Calculated properties

Calculations on ScZr5N6 (010) (#12) (9.6 Å thick film) with r2SCAN meta-GGA yield a nearest-neighbor distance averaged over all atoms of 2.207 Å, a vertical distance between the film's topmost and bottommost nuclei of 7.904 Å and a minimum distance between any two atoms of 2.153 Å.
Calculations on ErRu2Si2 (100) (#139) (6.2 Å thick film) with DFT (PBEsol) yield a nearest-neighbor distance averaged over all atoms of 2.488 Å, a vertical distance between the film's topmost and bottommost nuclei of 4.140 Å and a minimum distance between any two atoms of 2.309 Å.
Calculations on MgNiSn2 (100) (#65) (6.9 Å thick film) with r2SCAN meta-GGA yield a nearest-neighbor distance averaged over all atoms of 2.628 Å, a vertical distance between the film's topmost and bottommost nuclei of 4.779 Å and a minimum distance between any two atoms of 2.602 Å.
Calculations on a (11-20) film of SrPdSb (about 9 Å thick (on the ordered crystal's own axes), with As for the outermost Sb) with DFT (PBEsol) yield a nearest-neighbor distance averaged over all atoms of 2.684 Å, a thickness between the outermost atoms of 6.640 Å and a substituent–host nearest-neighbor distance in the film of 2.428 Å.
With DFT (PBEsol), we obtain for CaAg2GeSi (100) (#107) (4.3 Å thick film) a nearest-neighbor distance averaged over all atoms of 2.546 Å, a vertical distance between the film's topmost and bottommost nuclei of 3.124 Å and a minimum distance between any two atoms of 2.388 Å.
Calculations on Sr2Pd4P3 (100) (#119) (4.2 Å thick film) with r2SCAN meta-GGA yield a nearest-neighbor distance averaged over all atoms of 2.498 Å, a vertical distance between the film's topmost and bottommost nuclei of 2.565 Å and a minimum distance between any two atoms of 2.269 Å.
Calculations on LiRuO3 (001) (#62) (7.5 Å thick film) with r2SCAN meta-GGA yield a nearest-neighbor distance averaged over all atoms of 1.827 Å, a vertical distance between the film's topmost and bottommost nuclei of 7.802 Å and a minimum distance between any two atoms of 1.676 Å.
Calculations on BaIn3Bi (100) (#107) (9.8 Å thick film) with DFT (PBEsol) yield a nearest-neighbor distance averaged over all atoms of 3.108 Å and a minimum distance between any two atoms of 2.879 Å.
Calculations on the (100) surface of ZrTiSn (I4/mmm) (7.9 Å film) with DFT (PBEsol) yield a nearest-neighbor distance averaged over all atoms of 2.819 Å, a vertical distance between the film's topmost and bottommost nuclei of 6.513 Å and a minimum distance between any two atoms of 2.676 Å.
With r2SCAN meta-GGA, we obtain for the (010) surface of Ba2Cu2BiS5 (C2/m) (8.1 Å film) a nearest-neighbor distance averaged over all atoms of 2.472 Å, a vertical distance between the film's topmost and bottommost nuclei of 7.393 Å and a minimum distance between any two atoms of 2.178 Å.
Calculations on TlCdCrCl6 (11-20) (#149) (9.7 Å thick film) with HSE06 hybrid DFT yield a nearest-neighbor distance averaged over all atoms of 2.423 Å, a vertical distance between the film's topmost and bottommost nuclei of 9.720 Å and a minimum distance between any two atoms of 2.245 Å.
Calculations on the (010) surface of In3Al2P4As (Imm2) (8.1 Å film) with HSE06 hybrid DFT yield a nearest-neighbor distance averaged over all atoms of 2.439 Å, a vertical distance between the film's topmost and bottommost nuclei of 6.766 Å and a minimum distance between any two atoms of 2.336 Å.